Ba6Te5Se in C2/m was studied in HSE06 + SOC, where its number density of carriers of each sign without doping at 900 K equals 2.3e+14 cm⁻³.